ScRu2P2 (space group #139) / HSE06 (remark: doubtful: it includes the strain energy of another functional's geometry) / energy of formation -1.18 eV per atom
ordered PbSi0.5Ge1.5 (space group #8) / HSE06 (remark: doubtful: it includes the strain energy of another functional's geometry) / energy of formation 0.22 eV per atom
SrRuZn (space group #187) / HSE06 / energy of formation 0.27 eV per atom
ordered SnS0.2Se0.6Te0.2 (space group #160) / r2SCAN / energy of formation -0.38 eV per atom
Cd5OTe4 (space group I-4m2) / r2SCAN / energy of formation -0.60 eV per atom
CsCdBiCl6 (space group #149) / PBEsol / energy of formation -1.34 eV per atom
Mo5Ru3 (space group P4/mmm) / r2SCAN+SOC (remark: doubtful: it includes the strain energy of another functional's geometry) / energy of formation 0.24 eV per atom
Co2HfSi2 (space group #139) / MS2 (remark: doubtful: it includes the strain energy of another functional's geometry) / energy of formation -0.67 eV per atom